DFT results

compound	system	functional	remark	energy to detach one atom as an isolated adatom [eV]
a 5-atom Re cluster on monolayer WS2	lowest form found, unreacted with the surface	GGA-PBEsol	the same calculation in r2SCAN+rVV10 missed its lab check; the intact adatom is only metastable; rests on an intact structure that is metastable against reacting with the surface	4.24
3-atom W cluster on TiN(111) terminated by a complete NH layer at the positions of the next N layer	lowest-lying isomer found, unreacted with the support	GGA-PBEsol	the same calculation in r2SCAN+rVV10 missed its lab check; rests on an intact structure that is metastable against reacting with the surface; an idealized termination	0.82
Rh5 adsorbed on NH2-terminated α-cristobalite SiO2(101) with 4.9 groups per nm²	lowest-lying isomer found, unreacted with the support	rev-vdW-DF2	the same calculation in r2SCAN+rVV10 missed its lab check; may include a change of the surface itself; rests on an intact structure that is metastable against reacting with the surface; the surface is metastable, as it has a lower form	1.77